{"formula": "SiO2(101) (α-cristobalite, 4.9 single silanols/nm²)", "case": "band of the O-H stretch of weakly hydrogen-bonded OH bonded to Si (one mode per cell) at the reacting site before the step Y-O-H* + HfCl4 → Y-O-HfCl3* + HCl (earlier: YCp3 binds at O-H and loses Cp as CpH, then H2O replaces the grafted group's Cp with OH, releasing CpH (twice)), 1.6 nm² supercell", "xc": "rev-vdW-DF2", "remark": "one OH had gained or lost an atom beforehand, which the equation doesn't show", "mean bond distance of the stretching bonds [Å]": 0.982}